Nb8Ni3Ru in C2/m (-3% biaxial strain in the (001) plane) was studied in r2SCAN, where its V/N equals 15 A^3/atom. orthorhombic LaLuO3 (+1% strain applied along the [100] axis) was studied in PBEsol, where its V/N equals 14 A^3/atom.